Calculated properties

Crystal  Symmetry  System  Theory  Remark  CBM effective mass [m_0]
WMo3Te8  Imm2  -1.5% biaxial strain in the (010) plane  rev-vdW-DF2  doubtful  0.43
In3GaS4  I422  at 0.5 GPa  PBE  doubtful: the gap is so narrow that the bands may be inverted  0.40
WS2  P63/mmc  -  PBE  -  0.51
lead zirconium titanium oxide (Pb3ZrTi2O9)  Cmmm  -  PBEsol  doubtful  0.69
ordered MoS0.25Se0.25Te1.5  Pm  -0.75% axial strain in the [010] direction  r2SCAN  -  0.55
ordered LiTa0.5Nb0.5O3  R3  biaxially strained by +2.25% in the (0001) plane, cell otherwise fixed  PBE  doubtful  1.42
zirconium tin sulfide (ZrSn4S10)  P-3m1  -  vdW-DF  -  0.70
lead strontium hafnium oxide (PbSrHf2O6)  Fm-3m  -  LDA  -  0.36
C5 Ge1 Si5 Sn1  R3  biaxially strained by +2% in the (0001) plane  MS2  -  0.36
ordered Ga0.5Al0.5P0.875As0.125  P3m1  -0.5% axial strain in the [0001] direction  GLLB-SC  -  0.34
lithium bismuth titanium oxide (LiBiTi2O6)  R3  biaxially strained by +2% in the (0001) plane  PBE  doubtful  0.99
CsLaSb2O7  P4/mmm  -  r2SCAN  -  0.28
ordered Sn0.25Ge0.75O2  Cmmm  -  PBEsol  -  0.16
Al3AsSb2  Imm2  -  RPBE  -  0.09
Bi2InGaO6  P-6m2  at 4.5 GPa  PBEsol  -  0.38
ordered Sn0.75Si0.25O2  C2/m  -  PBEsol  -  0.22
Y3LuO6  R3  +3.6% biaxial strain in the (0001) plane  PBE  -  0.48
Mg2Cd2SeTe3  C2  -  PBEsol  -  0.13
In2Ga3P2As3  Imm2  at 2 GPa  PBEsol  -  0.04
AlF3  Pm-3m  -3% biaxial strain in the (001) plane  LDA  -  0.57
In2AlP2As  P3m1  -  r2SCAN  -  0.10
lutetium yttrium aluminum oxide (LuYAl2O6)  P-3m1  -  optB88-vdW  -  0.39
C1 Ga2 S1  P3m1  -  PBE  -  0.15
magnesium cadmium calcium sulfide (Mg2CdCaS4)  Cm  -  PBEsol  -  0.25